* Cu2In2TiS4 [P42/mcm]: DFT-r2SCAN density ρ 4.48 g/cc, energy relative to the most stable decomposition products 112 meV per atom, E_coh per atom 3.96 eV/atom
* SrCu2(BO3)2 [I-42m]: DFT-r2SCAN density ρ 4.08 g/cc, energy relative to the most stable decomposition products 35 meV per atom, E_coh per atom 5.65 eV/atom; vs lab value: density 4.1 g/cm³ (tetragonal)
* Fe₂O(AsO₄) [C2/c, monoclinic]: r2SCAN+U density ρ 4.59 g/cc, energy relative to the most stable decomposition products 29 meV per atom
* Cs₂Hg₃Te₄ [P4₂/mcm, tetragonal]: DFT-r2SCAN density ρ 6.50 g/cc